Simulation summary

Formula; System; Theory; Remark; Nearest-neighbor distance from the molecule's C to surface Ru [Å]; d_min(Ru_mol–Ru_surf) [Å]; Vertical distance of the precursor's Ru above the undisturbed layer's highest heavy atom [Å]; Bader net charge of the adsorbate [e]
bare Ru(0001); "bis(ethylcyclopentadienyl)ruthenium adsorbed on a full inhibitor layer of benzenethiol (bound by PhSH → C6H5S* + ½ H2; 1.9 per nm²), less one molecule per cell,, 1.57 nm² cell"; r2SCAN+rVV10; the inhibitors move aside, over an unknown barrier; 2.14; 2.57; 0.0; -0.47